Calculated properties

- monoclinic Cs3P2Br7Cl2 in Cm: rSCAN (remark: doubtful: it includes the strain energy of another functional's geometry) alloy formation enthalpy from the P-3m1 parent compounds Cs3P2Cl9 and Cs3P2Br9 3.387 meV atom⁻¹